First-principles data

formula & space group & case & functional & remark & apparent Hall density at T = 295 K based on the magnitude of the average R$_{H}$ [×10²² cm⁻³] & Hall mobility per nm of mean free path at 295 K [cm²/Vs] \\
\hline
PRuTi & P$\bar{6}$2m & relaxed using the r2SCAN functional & PBEsol + Boltzmann transport with a constant mean free path & the same calculation in r2SCAN missed its lab check; so anisotropic that a polycrystal's value can lie far from the mean & 1.39 & 3.12 \\
α-NbPd$_{3}$ & - & relaxed using the r2SCAN functional & PBEsol + Boltzmann transport with a constant mean free path & the same calculation in r2SCAN missed its lab check & 20.8 & 0.225 \\
Ir$_{3}$Zr$_{5}$ & P6$_{3}$/mcm & relaxed using the r2SCAN functional & r²SCAN + Boltzmann transport with a constant mean free path & this method missed its lab check; the bands' parts of the mean Hall coefficient nearly cancel, so unequal scattering could change even its sign; so anisotropic that a polycrystal's value can lie far from the mean & 1.72 & 1.94 \\
palladium hydride (PdH) & Fm$\bar{3}$m & relaxed using the r2SCAN functional & r²SCAN + SOC + Boltzmann transport with a constant mean free path & the same calculation in r2SCAN missed its lab check; the lattice has imaginary phonons at 295 K in one or more functionals & 24.8 & 0.281 \\